First-principles data

compound  symmetry  system  theory  remark  energy of formation [eV]
ordered Ge0.2Si0.8O2  F222  neutral oxygen monovacancy (V_O) (site 1 of 3), 30-atom cell, chemical potentials of the pure elements  MACE-MPA-0 (machine-learned potential)  -  5.12
RbC2N2I3  Pmmn  neutral nitrogen monovacancy (V_N), 32-atom cell, chemical potentials of the pure elements  GGA-PBEsol  -  4.10
TiCrIr6  P4/mmm  neutral Cr vacancy, 32-atom cell, from the pure elements  TM  doubtful: it includes the strain energy of another functional's geometry  3.39
Zr3S2Se4  -  neutral Zr vacancy (next to 4 S and 2 Se) in a sheet, 27-atom cell, from the pure elements  GGA-PBEsol  -  6.28
FrRbSb3  Fmmm  neutral francium monovacancy (V_Fr), 30-atom cell, chemical potentials of the pure elements  r2SCAN+SOC  doubtful: it includes the strain energy of another functional's geometry  1.95
Ta3W2Fe  P4/mmm  neutral antisite iron on the tantalum sublattice (Fe_Ta) (8-fold site), 24-atom cell, chemical potentials of the pure elements  MACE-MPA-0 (machine-learned potential)  -  1.38
Hf4O  R-3  neutral oxygen monovacancy (V_O) (site 2 of 2), 30-atom cell, O-rich growth conditions  r²SCAN  doubtful  5.91
Ta4NbMo3  Pmmm  neutral antisite molybdenum on the tantalum sublattice (Mo_Ta) (next to 4 Mo and 4 Nb), 32-atom cell, chemical potentials of the pure elements  r²SCAN  -  -0.21
K2TlSbCl6  R3  neutral native chlorine interstitial (Cl_i), 30-atom cell, chemical potentials of the pure elements  r²SCAN  -  -0.09
Ca3Bi2Sb  P-31m  neutral native antimony interstitial (Sb_i), 36-atom cell, chemical potentials of the pure elements  PET-OMAD-S+D3(BJ) (machine-learned potential)  -  0.85
RhIn2  I4/mcm  neutral In-on-Rh antisite, 24-atom cell, Rh-rich  r²SCAN  -  2.79
La4SnSbSe2  P2/m  neutral Sn vacancy, 32-atom cell, from the pure elements  LDA  doubtful: it includes the strain energy of another functional's geometry  2.61